With r2SCAN+rVV10, we obtain for C6H8Li2O4 (P-1) an intralayer electron effective mass of 14 m_0, a density of states effective mass for electrons of 9.7 m_0, a NC (300 K) of 7.6e+20 per cm³, an E_CB2 − E_CB1 of 0.07 eV, an effective mass of a hole (m*h) of 22 m_0 and a mh* (∥ layers) of 34 m_0.
With r2SCAN, we obtain for BaIn2 (Imma) a ⟨ε2^inter⟩ (800–2500 nm) of 25.
With r2SCAN, we obtain for Ca3Pd2Zn3 (Cmcm) an ε′(633 nm) of -9.8 and an ε″(633 nm) of 13.
Calculations on ZrNb2P (Cmcm) with r2SCAN yield a minimum Nb–P interatomic distance of 2.55 Å and a minimum Zr–P interatomic distance of 2.77 Å.